Within r²SCAN, a Ni interstitial defect in ordered Ga0.125Al0.875N [Cm, monoclinic] (atomically ordered alloy) (remark: a lower state may be missing) is found to have a local magnetic moment on the Ni atom in charge state +1, within its PAW sphere of 0.77 Bohr magnetons and a local magnetic moment on the Ni atom in charge state -1, within its PAW sphere of 0.00 Bohr magnetons.
Within r²SCAN, Ni on Al's site in YAl3N4 [Cm] (an ordered alloy, on the 2a site with 4 N neighbours at a mean 1.96 Å) is found to have a local magnetic moment on the Ni atom in charge state -2, within its PAW sphere of 0.87 Bohr magnetons.